HSE06 predicts that AgPdCl2F4 (P-1) has a theoretical direct band gap of 1.02 eV.
r2SCAN+rVV10 predicts that monoclinic C6H10Cl4N2Pt (P21/c) has a theoretical direct band gap of 2.45 eV and a theoretical band gap with SOC of 2.41 eV.